First-principles data

DFT-HSE06 predicts that OSn2 (space group P42/mnm, no. 136) has a calculated band-gap energy of 0.0 eV.

DFT-HSE06 gives Al3La2Zn5 (space group P-4m2, no. 115) (at 1.5 GPa) a calculated band-gap energy of 0.0 eV.